DFT (r2SCAN) gives CsKF2 in P4/mmm a V/N of 23.7 A^3/atom.